RuFeF6 in R-3 was studied in r²SCAN+rVV10, where its calculated VBM–CBM gap equals 0.4 eV. Within r2SCAN, Rb2O2 (dirubidium peroxide) in P63/mmc (nonmagnetic calculation) is found to have a bulk modulus K of 29 GPa. Zn3TlPS3 in R3m was studied in HSE06, where its calculated direct band gap equals 1.69 eV. W3NbB4 in P4/mmm was studied in r2SCAN, where its net magnetic moment μ equals 0.0 μ_B/atom. VPdBr4 in P2/m was studied in r2SCAN, where its average volume per atom equals 27 Å3/atom. Within PBE, AlSc3 in P63/mmc is found to have a volumetric mass density of 3.08 g/cm3, a decomposition energy (negative if stable) of -6 meV atom⁻¹, a cohesive energy per atom of 4.22 eV atom⁻¹ and a Fermi-level density of states of 1.44 per eV per atom. RuCrSbO6 in P42nm was studied in r²SCANh, where its r2SCANh band gap equals 1.65 eV and its difference between the direct and fundamental band gaps (r2SCANh) equals 0.02 eV. NaPrMn2O6 in R32 was studied in r2SCAN (remark: 4f levels left out), where its calculated VBM–CBM gap equals 1.3 eV. RbTlSn2Se6 in P1 was studied in r²SCAN+rVV10, where its average volume per atom equals 32 Å3/atom. Within r²SCAN+rVV10, K2MnBr6 in I4/m is found to have a calculated direct band gap of 0.78 eV. Within r2SCAN, Ir3Rh3La2B4 in P6/mmm is found to have an E_form of -0.7 eV atom⁻¹. Within HSEsol, ordered Na0.5Li0.5AlSe2 in I-4 is found to have an E_form of -1.2 eV atom⁻¹. Within r²SCAN fit to orders, CrLiTe2 in Fd-3m (transition: Curie) is found to have a Curie–Weiss temperature Θ_CW from exchange parameters fitted to magnetic orderings of 309 K and a magnon band width W_mag (fit to spin configurations) of 93 meV. ordered BaZr0.5Ti0.5S3 in P63mc was studied in r²SCAN+rVV10, where its average volume per atom equals 24 Å3/atom. K4TlF5 in Immm was studied in HSE06, where its calculated direct band gap equals 4.69 eV, its volumetric mass density equals 3.77 g/cm3 and its decomposition energy (negative if stable) equals 13 meV atom⁻¹. Within PBEsol+DMFT at 600 K, MnB2O4 in I-4 (double counting: following, kelvin: 600) is found to have a proportion of states on the magnetic ions at the poorer edge of the DMFT band gap, defined as 0 if the gap is absent or set by a broad band of 62 % and an average long-lived magnetic moment of the Mn atoms from DMFT of 4.9 μ_B.